First-principles data

Ca$_{2}$ZrPt$_{4}$Ga$_{3}$ [P$\bar{4}$m2] | r²SCAN | absorption of a small sphere in water (400 to 700 nm) 21 μm²/μm³ | absorption of a small sphere in water (700 to 1350 nm) 5.7 μm²/μm³
Tl$_{2}$BiSbSe$_{4}$ [Imma] | r²SCAN+rVV10 | absorption of a small sphere in water (400 to 700 nm) 6.3 μm²/μm³ | absorption of a small sphere in water (700 to 1350 nm) 1.5 μm²/μm³
Sc2Pd6Al [R-3m] | r²SCAN | absorption of a small sphere in water (400 to 700 nm) 13 μm²/μm³ | absorption of a small sphere in water (700 to 1350 nm) 5.4 μm²/μm³
Ca$_{2}$Ni$_{2}$Ge [Fdd2] | r²SCAN | absorption of a small sphere in water (400 to 700 nm) 24 μm²/μm³ | absorption of a small sphere in water (700 to 1350 nm) 5.8 μm²/μm³
BaSr$_{3}$Mg$_{4}$ [P4/mmm] | r²SCAN | absorption of a small sphere in water (400 to 700 nm) 32 μm²/μm³ | absorption of a small sphere in water (700 to 1350 nm) 10 μm²/μm³
LaY$_{2}$Au$_{3}$ [P4/mmm] | r²SCAN | absorption of a small sphere in water (400 to 700 nm) 32 μm²/μm³ | absorption of a small sphere in water (700 to 1350 nm) 6.6 μm²/μm³
Ca$_{6}$AuBi$_{5}$ [Cmmm] | r²SCAN+rVV10 | absorption of a small sphere in water (400 to 700 nm) 31 μm²/μm³ | absorption of a small sphere in water (700 to 1350 nm) 6.3 μm²/μm³
MgCuZn [P$\bar{4}$m2] | r²SCAN | absorption of a small sphere in water (400 to 700 nm) 14 μm²/μm³ | absorption of a small sphere in water (700 to 1350 nm) 2.3 μm²/μm³
Zr$_{6}$CuSb$_{2}$ [P$\bar{6}$2m] | r²SCAN | absorption of a small sphere in water (400 to 700 nm) 15 μm²/μm³ | absorption of a small sphere in water (700 to 1350 nm) 5.0 μm²/μm³
CsBa$_{2}$Mn$_{2}$H$_{11}$ [I4/mmm] | r²SCAN | absorption of a small sphere in water (400 to 700 nm) 7.4 μm²/μm³ | absorption of a small sphere in water (700 to 1350 nm) 10 μm²/μm³
Hf$_{3}$Zr$_{2}$Rh$_{3}$ [Immm] | r²SCAN | absorption of a small sphere in water (400 to 700 nm) 16 μm²/μm³ | absorption of a small sphere in water (700 to 1350 nm) 4.2 μm²/μm³
La$_{2}$ScPt$_{3}$Ge$_{4}$ [P$\bar{4}$m2] | r²SCAN | absorption of a small sphere in water (400 to 700 nm) 16 μm²/μm³ | absorption of a small sphere in water (700 to 1350 nm) 6.7 μm²/μm³
SrMgSn [Pnma] | r²SCAN | absorption of a small sphere in water (400 to 700 nm) 10 μm²/μm³ | absorption of a small sphere in water (700 to 1350 nm) 1.3 μm²/μm³
LaRuGa$_{4}$ [Pmma] | r²SCAN | absorption of a small sphere in water (400 to 700 nm) 13 μm²/μm³ | absorption of a small sphere in water (700 to 1350 nm) 4.4 μm²/μm³
HfTi5N6 [C2/m] | r²SCAN | absorption of a small sphere in water (400 to 700 nm) 48 μm²/μm³ | absorption of a small sphere in water (700 to 1350 nm) 1.5 μm²/μm³
MgWRh$_{2}$ [P4/mmm] | r²SCAN | absorption of a small sphere in water (400 to 700 nm) 13 μm²/μm³ | absorption of a small sphere in water (700 to 1350 nm) 4.3 μm²/μm³